DFT results

Na3TaSe3S in No. 160 by r2SCAN+rVV10 shifted to the HSE06 gap → photon energy at which the direct absorption coefficient reaches 1 μm⁻¹ 3.86 eV, computed energy difference ΔE (absorption onset minus band gap) 0.16 eV, photon energy at which the direct absorption coefficient reaches 10 μm⁻¹ 3.87 eV, 589 nm absorption coefficient due to k-conserving transitions 0.00 per μm, ideal PCE at 0.5 μm absorber thickness (direct transitions only) 0.1 %
YCr(PO4)2 in No. 164 by r2SCAN+U → maximum local spin magnetic moment μ_spin within a sphere 2.41 Bohr magnetons